Formula  Space group  System  Method  Remark  Result
BaCu4S3  Cmcm  Cu vacancy, site 8f at 0 0.09 0.52, in the growth that favours it most  r2SCAN with HSE06 band edges  The perfect crystal gains by a distortion that a defect or a carrier set off in another calculation, so it is probably unstable at 0 K, and these numbers are for the undistorted form  defect formation energy with E_F halfway between the VBM and CBM -0.13 eV
CuBSe2  Pna2_1, orthorhombic  Pm incorporated on the Cu sublattice (Pm_Cu)  r2SCAN with HSE06 band edges  -  spectral width of the emission at T = 300 K (e⁻ capture, initial q = +2) 0.35 eV